DFT results

We ran r2SCAN+rVV10 on Mg2ZnO3 [Fddd] and found that its volume per atom is 9.4 Å3/atom.
We ran r2SCAN meta-GGA on In11(CN2)3N9 [P31m] and found that its magnetization M is 0.00 μB per atom.
When Mg5P2ON6 [Cmc2_1] is calculated with r2SCAN+rVV10, the magnetization M is 0.00 μB per atom.
We ran r2SCAN meta-GGA on Mg6TaSb2N9 [C2/m] and found that its magnetization M is 0.00 μB per atom.